Task: estimate the a mean-field microkinetic model on optB88-vdW//rev-vdW-DF2 (worse than guessing on published processes) result for thermal ALD of Mo on Mo(110) using Mo(CH2CHCH2)4 and H2O (doses: 10 Pa for 2 s then 100 Pa for 10 s, with 5 s purges) (remark: this model missed its lab check; the precursor already loosens a ligand as it lands; the model has no sink for the precursor's carbon, so any that stays limits growth; saturation is unsure, as dense layers rebuild the surface; no growth of Mo, with solid C favoured; that may be false, as this functional puts deposition too far uphill; not yet steady).
Answer: net Mo growth per cycle (100 °C) 0.00 atoms/nm²